{"formula": "α-cristobalite SiO₂(101) with a single-silanol density of 4.9 nm⁻²", "case": "reaction O-InMe(dmp)* + H2O → O-In(OH)(dmp)* + CH4 (co-reactant's ligand exchange; following O-H* + InMe2(dmp) → O-InMe(dmp)* + CH4; the grafted In is bonded to one O of the surface; dmp = 3-dimethylaminopropyl), 1.63 nm² supercell", "xc": "HSE06-D3(BJ)//r²SCAN+rVV10", "calculated pre-reaction bandgap of the thin slab with surface states included [eV]": 5.44, "slab HOMO energy vs. vacuum before reaction [eV]": -6.30, "E_LUMO of the slab vs. vacuum (before the step) [eV]": -0.86, "calculated thin-slab E_g at the TS including surface states [eV]": 5.51, "calculated E_gap (thin slab, incl. surface states, after reaction, any gas product removed) [eV]": 5.87, "slab HOMO energy vs. vacuum after reaction (any gas-phase product removed) [eV]": -6.68}
{"formula": "chlorine-passivated Si₀.₅Ge₀.₅(100)-2×1 surface with a single Cl bonded to every dimer atom", "case": "etch step H(g) → H (on the site's neighbour Ge), with the surface's Si-Ge parted (the first reaction of H• near the Si-Ge back bond of (*Ge)2SiCl2; once the site has reacted with 1 Cl2), near the site: one Ge that starts bonded to Si at 2.37, Si at 2.39, Si at 2.42 and Ge at 2.47 Å, 1.22 nm² cell", "xc": "HSE06-D3(BJ)//r²SCAN+rVV10", "remark": "includes the strain of a crowded layer; its k-points omit Γ, so the gap may be too wide; one random arrangement of the alloy", "calculated pre-reaction bandgap of the thin slab with surface states [eV]": 1.89, "slab HOMO energy vs. vacuum before the reaction step [eV]": -6.58, "energy of the lowest unoccupied state of the initial slab, referenced to vacuum [eV]": -4.69, "calculated thin-slab band gap including surface states with the products adsorbed [eV]": 1.18}
{"formula": "amorphous Si₃N₄ surface terminated with 4.3 NH₂ and 4.3 NH per nm²", "case": "etch step (*N)2(*NH)Si(NH2) + HCl(g) → (*N)(*NH)SiCl(NH2) + *NH (HCl breaking the Si-N back bond (to *N)), Si site, reactant r(Si-N) = 1.71, 1.71, 1.81, 1.85 Å, rupture of the 1.85 Å bond, A_cell = 1.16 nm²", "xc": "HSE06-D3(BJ)//r²SCAN+rVV10", "remark": "one patch of a glass that a learned potential made; one site of one small amorphous model; the surface is metastable, as it has a lower form", "calculated pre-reaction bandgap of the thin slab with surface states [eV]": 4.34, "slab HOMO energy vs. vacuum before the reaction step [eV]": -5.17, "energy of the lowest unoccupied state of the initial slab, referenced to vacuum [eV]": -0.83}
{"formula": "dimerized Si(100)-(2×1) with one terminal Si-F bond per dimer atom", "case": "etch step (*Si)2SiF2 + Cl2(g) → (*Si)SiClF2 + *SiCl (Cl2 breaking the Si-Si back bond; once the site has reacted with 1 F2), 1.18 nm² surface cell", "xc": "HSE06-D3(BJ)//r²SCAN+rVV10", "remark": "its k-points omit Γ, so the gap may be too wide; the molecule's second half may instead land elsewhere or escape", "calculated thin-slab band gap including surface states with the products adsorbed [eV]": 2.06}